Simulation summary

[LAK on r2SCAN geometries] amorphous InZnO_x (In/Zn = 1/2), 24 In atoms, quenched, defect-free, sample ID 7 (remark: such values missed their lab check, which had only other elements; a learned potential made the glass): absolute indium-115 quadrupolar coupling C_Q averaged over all indium atoms = 190 MHz, mean absolute ¹¹⁵In quadrupolar coupling constant C_Q over the 8 sites coordinated by 5 O atoms = 188 MHz, mean absolute ¹¹⁵In quadrupolar coupling constant C_Q over the 16 sites coordinated by 6 O atoms = 190 MHz